Simulation summary

The band of the symmetric C-H stretch of CH2 bonded to C and Si (one mode per cell) at the reacting site after the step O-H* + O-Si(nPr)Cl2* → (O)2Si(nPr)Cl* + HCl (earlier: Si(nPr)Cl3 binds at O-H and loses Cl as HCl) on amorphous SiO2 with a surface OH density of 4.1 nm⁻² (A_cell = 1.5 nm²) was studied in r²SCAN+rVV10 (remark: one small patch, and a learned potential made the glass; the product may have lower forms), where its average bond length for the stretching mode equals 1.098 Å and its Cartesian spring constant between the bonded atoms along the internuclear axis equals 28.9 eV/Å².